Task: estimate the MACE-MPA-0 (machine-learned potential) result for PdPt₃Si₄ [Pmc2₁].
Answer: ΔH_f -0.66 eV per atom

Q: What does PBEsol give for a (001) thin film of ScN (scandium nitride) (~14 Å thick, outermost Sc replaced by Ti)?
A: The electronic density of states near the Fermi level (within about 0.2 eV) is 0.314 states/eV per atom and the highest spin moment of any atom is 0.000 μ_B.